Within r²SCAN, NbCu3 (I4/mmm) (on the lattice of NbAl3) is found to have a density of states within about 0.2 eV of the Fermi level of 0.986 states/eV per atom and a mean Fermi velocity of 2.767 10⁵ m/s.

Within vdW-DF-cx, tetragonal Ir3In (I4/mmm) is found to have a density of states within about 0.2 eV of the Fermi level of 0.634 states/eV per atom and a mean Fermi velocity of 2.610 10⁵ m/s.

Within LDA, L12 Ag3In (sheared by +5.4% between the [110] and [001] axes) is found to have a density of states within about 0.2 eV of the Fermi level of 0.308 states/eV per atom, a mean Fermi velocity of 11.82 10⁵ m/s and a shear stress of 2.074 GPa.

trigonal BaLaAg2Sb2 (P-3m1) (cell parameters taken from BaLaPd2Sb2) was studied in LDA, where its density of states within about 0.2 eV of the Fermi level equals 0.555 states/eV per atom.